Simulation summary

* NbRhAl₅ (P4/mmm, #123): SOGGA density of states N(E) averaged over approximately E_F ± 0.2 eV 0.477 states/eV per atom, Voigt–Reuss–Hill shear modulus 72.83 GPa, Hill Young's modulus E_H 185.6 GPa, c11 228.2 GPa, c12 78.59 GPa, c13 91.56 GPa
* CrSi (P213): DFT-LDA density of states N(E) averaged over approximately E_F ± 0.2 eV 1.054 states/eV per atom
* WNi₄ (I4/m, #87): DFT-LDA density of states N(E) averaged over approximately E_F ± 0.2 eV 0.889 states/eV per atom
* BaCuGa3 (I4mm), +0.8% biaxial strain in the (001) plane: r²SCAN density of states N(E) averaged over approximately E_F ± 0.2 eV 0.399 states/eV per atom, ΔE vs. the undeformed cell 0.771 meV/atom, mean in-plane stress σ_∥ (positive = tensile) 0.636 GPa